Crystal & Space group & System & Theory & Remark & Result \\
\hline
lone N adatom on the bare (010) face of NiSi (space group No. 62 in the Pnma setting, b shortest) & - & - & RPBE & the same calculation in r2SCAN+rVV10 missed its lab check on barriers; probably depends on the cell's size; the thin slab distorts; the surface is metastable, as it has a lower form & lowest hopping diffusion barrier 1.591 eV; ΔE$_{hop}$, second easiest direction 1.787 eV \\
decomposition of NH$_{3}$* to NH$_{2}$* + H* over Ir(111) in the presence of coadsorbed cyclopentadienyl (Cp) at 1.2 nm⁻² & - & surface cell area 1.61 nm² & rev-vdW-DF2 & this method missed its lab check on clean surfaces' barriers; the clean surface's cell may differ in width & transition-state destabilisation relative to the clean surface, both energies referenced to the gas (positive = less stable) 0.19 eV \\
Al(CH$_{3}$)$_{2}$Cl(ads) → Al(CH$_{3}$)$_{2}$(ads) + Cl(ads) on Me-amd-precovered (3.0 nm⁻²) Al/Ni-terminated NiAl(110) & - & 1.64 nm² cell, Me-amd: N,N'-dimethylacetamidinate & r2SCAN+rVV10//rev-vdW-DF2 & the same calculation in rev-vdW-DF2 missed its lab check on clean surfaces' barriers & forward activation barrier from the adsorbed reactant 0.76 eV; energy of the activated complex relative to the reactant in the gas phase 0.20 eV \\
α-cristobalite SiO$_{2}$(101) surface with 4.9 single silanol groups per nm² & - & band of the antisymmetric C-H stretch of CH2 bonded to C and O (the higher in wavenumber of 2 such; one mode per cell) at the reacting site after the step O-HfCl3* + glycol → O-HfCl2(OCH2CH2OH)* + HCl (earlier: HfCl4 binds at O-H and loses Cl as HCl), cell area 1.6 nm² & PBEsol & another conformer than in r2SCAN+rVV10; the product may have lower forms & average bond length for the stretching mode 1.105 angstrom \\
monoclinic HfO$_{2}$($\bar{1}$11) with hydroxyl coverages of 2.3 OH/nm² (terminal) and 2.3 OH/nm² (bridging) & - & reaction CoCp(CO)2 → Co(C5H5)(CO)* + CO (neutral ligand's displacement), 1.31 nm² surface cell & r2SCAN+rVV10 & not checked against measurements; a spin crossing wasn't calculated; its electronic state is in doubt; the barrier may be largely the molecule's release from another site & activation energy from the adsorbed state 1.39 eV; transition state energy with respect to the isolated reactants 0.33 eV; activation energy of the reverse reaction starting from the adsorbed products 0.29 eV \\
Mn replacing Si at the coincidence-lattice interface between Si-terminated CoSi$_{2}$(111) and Ta-terminated TaN(0001) in the WC structure & - & 1 solute per 0.86 nm², 7:12 surface unit cell match, twist angle 10.9°, TaN strain -2.2% and -2.2% & r2SCAN & not checked against measurements; an idealized interface, with no sites tried inside the TaN & segregation energy at the most stable site, relative to a substitutional site in bulk CoSi$_{2}$ (negative = favorable segregation) -0.36 eV \\
Zn interstitial in a-Ta$_{39}$Al$_{14}$N$_{47}$ & - & relaxed from the largest voids, site-averaged & RPBE on r2SCAN geometries & not checked against measurements; a learned potential made the glass; the glass settled further at some sites & heat of solution relative to bulk Zn 1.81 eV \\
gaseous FeI(CO)3 & - & name: tricarbonyliodoiron & binary-encounter-Bethe (BEB) theory on G0W0 levels//ωB97X-D3(BJ) & not checked against measurements; a ground state's spin is unsure & maximum of the total ionization cross section σ$_{ion}$(E) for electron collisions 17.7 Å²; position of the maximum in the electron ionisation cross-section 85 eV \\
elementary step CH$_{3}$OH* → CH$_{3}$* + OH* on Mo(110) at an O precoverage of 10.7 nm⁻² & - & surface cell area 1.12 nm² & r2SCAN+rVV10//rev-vdW-DF2 & not checked against measurements; the layer has a lower arrangement that the search missed & reaction energy E$_{rxn}$, non-interacting separate adsorbates -1.54 eV \\
4H-SiC & #186 & fluorine at an interstitial site complexed with an aluminum atom occupying a silicon lattice site (F$_{\mathrm{i}}$–Al$_{\mathrm{Si}}$), lowest-energy configuration for each charge state & DD-r2SCAN & not checked against measurements & algebraically smallest eigenvalue of P$_{ij}$, the elastic dipole tensor, in the 0 charge state (positive if the crystal expands) 11.9 eV; intermediate eigenvalue of the elastic dipole tensor in charge state 0 (positive for lattice expansion) 12.5 eV; P$_{1}$ in the 0 charge state (elastic dipole principal values ordered P$_{1}$ ≥ P$_{2}$ ≥ P$_{3}$, positive for dilatation of the crystal) 30.7 eV \\
near-interfacial Si-site C in the SiO$_{2}$/4H-SiC(11$\bar{2}$0) system & - & 2.1 Å into the amorphous SiO2 from interface 2, at a site bonded to 4 O, Fermi level at the VBM of 4H-SiC, against graphite and Si & r2SCAN & one site in one model; includes a wider rearrangement of the stack; its rebonding leaves an atom further out short of a bond; involves a charge that breaks a bond of the interface's own; not converged with the cell's size; its depth differs with its charge; not checked against measurements & formation energy for a defect charge of -2 10.28 eV \\
Ti(OH)$_{3}$-OTi(OH)$_{3}$ cluster model of TiO$_{2}$ at the second transition state of Ti–O cleavage by F⁻(aq) & - & 2 further explicit waters, etchant at 1 mol/L, a path on which the metal first binds the new group; at this point: Ti-O breaks & B3LYP-D4/C-PCM & - & Ti–O_LG distance (LG: leaving group) 2.873 angstrom; imaginary-mode frequency ν$_{i}$ (magnitude) 109 1/cm \\